amorphous InGaZnO4, In atom (with a share of the trapped electrons; neighbours O at 2.11, 2.15 and 2.18 Å; nearest metal In at 2.84 Å; 1.31 Å from the defect) at an O vacancy (charge 0; the missing O was bonded to 3 In and 1 Zn; nearest metals In at 1.3 Å, In at 2.1 Å, Zn at 2.2 Å, In at 2.9 Å and Ga at 3.0 Å); DFT (r2SCAN) (remark: a learned potential made the glass); gain of s electrons in the atom's sphere (relative to the same atom without the defect): 0.17
amorphous Ga2O3, Ga atom (with a share of the trapped electrons; neighbours O at 1.84, 1.90 and 1.96 Å; nearest metal Ga at 2.46 Å; 4.71 Å from the defect) at an O vacancy holding one H (charge -1; as H on metal; the missing O was bonded to 3 Ga; nearest metals Ga at 1.7 Å, Ga at 1.8 Å, Ga at 2.5 Å, Ga at 3.0 Å and Ga at 3.7 Å); DFT (r2SCAN) (remark: a learned potential made the glass; metals trap two of the electrons, and in HSE06 such forms are almost never as stable as charge +1); gain of s electrons in the atom's sphere (relative to the same atom without the defect): 0.10
amorphous mixed oxide of indium, gallium and zinc in the atomic proportions 10:1:1, In atom (with a share of the trapped electrons; neighbours O at 2.18, 2.22, 2.24, 2.30 and 2.63 Å; nearest metal In at 3.15 Å; 1.86 Å from the defect) at an O vacancy (charge 0; the missing O was bonded to 2 In and 1 Zn; nearest metals In at 1.7 Å, In at 1.9 Å, Zn at 2.1 Å, In at 3.4 Å and In at 3.5 Å); DFT (r2SCAN) (remark: a learned potential made the glass; it may ionize in a larger cell); gain of s electrons in the atom's sphere (relative to the same atom without the defect): 0.05
amorphous mixed oxide of indium, gallium and zinc in the atomic proportions 2:1:1, In atom (with a share of the trapped electrons; neighbours O at 2.18, 2.26, 2.35 and 2.46 Å; nearest metal Zn at 2.60 Å; 4.01 Å from the defect) at interstitial H (charge -1; as a hydroxyl; nearest metals In at 2.5 Å, Zn at 2.5 Å, In at 2.6 Å, In at 2.6 Å and Zn at 2.7 Å); DFT (r2SCAN) (remark: a learned potential made the glass; metals trap two of the electrons, and in HSE06 such forms are almost never as stable as charge +1); gain of s electrons in the atom's sphere (relative to the same atom without the defect): 0.28